Calculated properties

Sc8AlInBi2N4 (Imm2)
functional: HSE06
density of states within about 0.4 eV of the Fermi level: 0.390 states/eV per atom

C20H16Br4FeS8Se8 (P-1), -2.4% (010) biaxial strain
functional: r²SCAN+D3(BJ)
density of states within about 0.4 eV of the Fermi level: 0.108 states/eV per atom
spin polarisation near the Fermi level: -37.46 %
largest spin moment on one atom: 3.793 μB
energy relative to the unstrained cell: 1.362 meV/atom
mean in-plane stress, positive in tension: -0.592 GPa

ordered Mg0.25Cd0.75Se (P21/m)
functional: PBEsol
density of states within about 0.4 eV of the Fermi level: 0.228 states/eV per atom

NaHg (Cmcm)
functional: optB88-vdW
density of states within about 0.4 eV of the Fermi level: 0.378 states/eV per atom

Fe3Rh4Si (I4/mmm)
functional: r2SCAN
density of states within about 0.4 eV of the Fermi level: 0.598 states/eV per atom
largest spin moment on one atom: 3.451 μB

NbNiPt (Pma2)
functional: PBEsol+SOC
density of states within about 0.4 eV of the Fermi level: 1.243 states/eV per atom
largest spin moment on one atom: 0.142 μB
largest orbital moment on one atom, in size: 0.007 μB

Cr2CdC (Cm), spins up-up-down
functional: PBEsol
density of states within about 0.4 eV of the Fermi level: 0.883 states/eV per atom
spin polarisation near the Fermi level: 1.58 %
energy relative to the parallel start: 0.000 meV per Cr atom

AuSbAs (P213), at 1 GPa
functional: PBEsol
density of states within about 0.4 eV of the Fermi level: 0.390 states/eV per atom

CaCu2O3 (Pmmn), [100] axis strained uniaxially by +3%
functional: PBEsol
density of states within about 0.4 eV of the Fermi level: 0.290 states/eV per atom
energy relative to the unstrained cell: 4.916 meV/atom
uniaxial stress, positive in tension: 4.285 GPa

ordered Si3.5Ge0.5C3 (R3m)
functional: rev-vdW-DF2
density of states within about 0.4 eV of the Fermi level: 0.143 states/eV per atom

PbSi4C (P3m1)
functional: BEEF-vdW
density of states within about 0.4 eV of the Fermi level: 0.172 states/eV per atom

Cu2HgSnS4 (Ama2)
functional: PBEsol
density of states within about 0.4 eV of the Fermi level: 0.299 states/eV per atom
energy relative to the I-42m order: 63.01 meV/atom

Mo2As2P (Imm2), ordered Imm2 structure with 30% unlike-atom pairs
functional: r2SCAN
density of states within about 0.4 eV of the Fermi level: 0.247 states/eV per atom

NiRh2S4 (Fd-3m)
functional: MS-PBEl
density of states within about 0.4 eV of the Fermi level: 0.623 states/eV per atom

TaNbSe (P4mm), ordered P4mm structure with 54% unlike-atom pairs
functional: HSE06+D3(BJ)
density of states within about 0.4 eV of the Fermi level: 0.469 states/eV per atom

NiGe2 (Cmce), +2% (010) biaxial strain
functional: r2SCAN
density of states within about 0.4 eV of the Fermi level: 0.364 states/eV per atom
mean in-plane stress, positive in tension: 4.467 GPa